Calculated properties

Compound, Method, Remark, Harmonic free energy of adsorption at 10 Pa (200 °C) [eV], Harmonic free energy of adsorption at 10 Pa (300 °C) [eV], Harmonic free energy of adsorption at 10 Pa (400 °C) [eV]
CH3CHNCH3 on Al-terminated θ-CuAl2(001), RPBE//rev-vdW-DF2, the same calculation in rev-vdW-DF2 missed its lab check on binding energies, 0.26, 0.55, 0.83